Cu2 Ge1 Hg1 S1 Se3 [Cm, no. 8] by DFT (r2SCAN) -> mean phonon frequency (Cu) 115 cm-1, mean phonon frequency (Hg) 58 cm-1, mean phonon frequency (Ge) 191 cm-1, mean phonon frequency (Se) 154 cm-1, mean phonon frequency (S) 258 cm-1